DFT results

According to r²SCAN+rVV10 with HSE06 band edges, Zn on In's site in LiMg2InSe4 [Pmn21] (remark: further charges may be stable) has a zero-phonon transition energy for electron capture by the q = 0 defect of 2.20 eV, a relaxation energy E_rel (electron capture, initial charge 0) of 0.71 eV, a mean phonon energy E_ph for capture of an electron by the 0 charge state of 26 meV, a lower-bound Huang-Rhys factor for capture of an electron by the defect with charge 0 of 27.8, a classical energy barrier to non-radiative electron capture by the defect in charge state 0 of 0.78 eV and a peak emission energy E_em for electron capture at charge 0 (if radiative) of 1.49 eV.